Simulation summary

bixbyite indium sesquioxide (#206), Si_In–Al_In center, most stable geometry for each charge state by HSE (remark: not checked against measurements) → change in defect formation energy at -1.5% volumetric strain under hydrostatic deformation, charge state +1, Fermi level at the VBM -298 meV, change in defect formation energy at +1.5% volumetric strain under hydrostatic deformation, charge state +1, Fermi level at the VBM 273 meV, formation energy shift for q = +1 at EF = EV under -2% in-plane biaxial strain on (001), energetically preferred orientation -562 meV, formation energy shift for q = +1 at EF = EV under +2% in-plane biaxial strain on (001), energetically preferred orientation 240 meV, strain-induced shift in formation energy for the lowest-energy defect orientation, uniaxial stress along [110], -1% strain, q = +1, EF = E_VBM -135 meV, strain-induced shift in formation energy for the lowest-energy defect orientation, uniaxial stress along [110], +1% strain, q = +1, EF = E_VBM -19 meV
theta-aluminium oxide, H_i–Hf_Al center, most stable geometry for each charge state by HSE (remark: the supercell may bias an open shell's anisotropy; not checked against measurements) → change in defect formation energy at -1.5% volumetric strain under hydrostatic deformation, charge state -1, Fermi level at the VBM 301 meV, change in defect formation energy at +1.5% volumetric strain under hydrostatic deformation, charge state -1, Fermi level at the VBM -291 meV, E_form(ε_biax = -2%) − E_form(ε_biax = 0), (001) plane, q = -1, EF = EV 566 meV, E_form(ε_biax = +2%) − E_form(ε_biax = 0), (001) plane, q = -1, EF = EV -513 meV, strain-induced shift in formation energy for charge state q = -1 with EF at the valence band maximum, uniaxial stress along [100], ε = -1% 58 meV, strain-induced shift in formation energy for charge state q = -1 with EF at the valence band maximum, uniaxial stress along [100], ε = +1% -52 meV
4H-silicon carbide, N_C–Mg_Si center, most stable geometry for each charge state by HSE (remark: not checked against measurements) → change in defect formation energy at -1.5% volumetric strain under hydrostatic deformation, charge state +1, Fermi level at the VBM 95 meV, change in defect formation energy at +1.5% volumetric strain under hydrostatic deformation, charge state +1, Fermi level at the VBM -94 meV, E_form(ε_biax = -2%) − E_form(ε_biax = 0), (001) plane, q = +1, EF = EV 366 meV, E_form(ε_biax = +2%) − E_form(ε_biax = 0), (001) plane, q = +1, EF = EV -241 meV, strain-induced shift in formation energy for the lowest-energy defect orientation, uniaxial stress along [100], -1% strain, q = +1, EF = E_VBM 73 meV, strain-induced shift in formation energy for the lowest-energy defect orientation, uniaxial stress along [100], +1% strain, q = +1, EF = E_VBM -55 meV